Simulation summary

r2SCAN+rVV10 run on amorphous Ta₂O₅ with adsorbed O-Ru(EtCp)* (OH density 4.7 per nm²) from the reaction of Ru(EtCp)(NC4H4) with O-H* that releases pyrrole (C4H4NH), reaction Ru(EtCp)* + H2 → RuH* + EtCpH, surface cell area 1.27 nm² (remark: one patch of a glass that a learned potential made; the slab has a lower form) finished: H–C separation at the saddle point for the bond that forms = 1.10 Å, Ru–H separation at the saddle point for the bond that forms = 1.55 Å, interatomic H–H distance at the TS for a bond that breaks = 2.73 Å, smallest of the 5 scissile ruthenium–carbon bond distances at the transition state = 2.11 Å, longest ruthenium–carbon distance in the transition state among the 5 such bonds broken in the reaction = 2.46 Å, minimum possible magnitude of the transition state's imaginary frequency = 35 1/cm
r2SCAN+rVV10 run on Cu (111), bare, reaction C6H9* + H2 → BuCCH + H* at a full inhibitor layer of 1-hexyne (bound by BuCCH → C6H9* + ½ H2; 6.1 per nm²), surface cell area 1.48 nm² finished: H–C separation at the saddle point for the bond that forms = 1.37 Å, interatomic H–H distance at the TS for a bond that breaks = 1.11 Å, smallest of the 3 scissile carbon–copper bond distances at the transition state = 2.02 Å, longest carbon–copper distance in the transition state among the 3 such bonds broken in the reaction = 2.73 Å, minimum possible magnitude of the transition state's imaginary frequency = 1233 1/cm, ΔZPE‡ relative to the separated reactants = 0.01 eV
r2SCAN+rVV10 run on W (110), bare, reaction C9H13O3Si* + H2 → SiPh(OMe)3 + H* at a full inhibitor layer of trimethoxy(phenyl)silane (bound by SiPh(OMe)3 → SiC9H13O3* + ½ H2; 1.3 per nm²), surface cell area 1.48 nm² (remark: some of the layer's molecules broke further as it was packed) finished: H–C separation at the saddle point for the bond that forms = 2.25 Å, interatomic H–H distance at the TS for a bond that breaks = 0.77 Å, smallest of the 10 scissile carbon–tungsten bond distances at the transition state = 2.13 Å, longest carbon–tungsten distance in the transition state among the 10 such bonds broken in the reaction = 2.62 Å, shorter of the two scissile oxygen–tungsten bond distances at the transition state = 2.28 Å, oxygen–tungsten distance in the transition state for the longer of the two such bonds broken in the reaction = 2.86 Å
r2SCAN+rVV10 run on β-Si3N4(0001) with 6.0 OH and 6.0 NH per nm², carrying the product of O-H* + Ru(EtCp)(NC4H4) → O-Ru(EtCp)* + pyrrole, reaction Ru(EtCp)* + H2 → RuH* + EtCpH, surface cell area 1.50 nm² (remark: the saddle may be that of another motion; the slab has a lower form) finished: H–C separation at the saddle point for the bond that forms = 1.14 Å, Ru–H separation at the saddle point for the bond that forms = 1.63 Å, interatomic H–H distance at the TS for a bond that breaks = 3.03 Å, minimum possible magnitude of the transition state's imaginary frequency = 1171 1/cm